Calculated properties

Calculations on a neutral Vac_Ge center (site 1 of 2) in tetragonal HfZrGe₂O₈ (I-4) (relative to the pure elements, supercell of 24 atoms) with DFT-PBEsol yield a formation enthalpy of 11.25 eV.
With DFT-PBEsol, we obtain for a neutral Vac_Ru center in orthorhombic SRO (SrRuO₃) (Cmcm) (relative to the pure elements, supercell of 30 atoms) a formation enthalpy of 2.56 eV.
With PET-OMAD-S (machine-learned potential), we obtain for a neutral Vac_Sn center in rhombohedral ordered Sn₀.₂₅Si₀.₂₅Ge₀.₅ (R3m) (relative to the pure elements, supercell of 28 atoms) a formation enthalpy of 1.66 eV.
With MACE-MPA-0+D3(BJ) (machine-learned potential), we obtain for a neutral Vac_Se center (site 1 of 6) in trigonal ordered In₀.₅Ga₀.₅Se (P3m1) (relative to the pure elements, supercell of 36 atoms) a formation enthalpy of 2.90 eV.
With DFT-PBE, we obtain for a neutral Vac_Ge center in trigonal GeSiCSn (P3m1) (relative to the pure elements, supercell of 36 atoms) a formation enthalpy of 1.78 eV.
With DFT-r2SCAN, we obtain for a neutral Al vacancy in InAlAsSb (R3m) (28-atom cell, from the pure elements) a formation enthalpy of 0.87 eV.
Calculations on a neutral Ti-on-Mg antisite in geikielite (MgTiO3) (R-3) (40-atom cell, from the pure elements) with SevenNet-l3i5+D3(BJ) (machine-learned potential) yield a formation enthalpy of 0.71 eV.
Calculations on a neutral Vac_Cu center (next to 4 Al and 4 Cu) in cubic NiCu₂Al (F-43m) (relative to the pure elements, supercell of 32 atoms) with SevenNet-l3i5 (machine-learned potential) yield a formation enthalpy of 0.35 eV.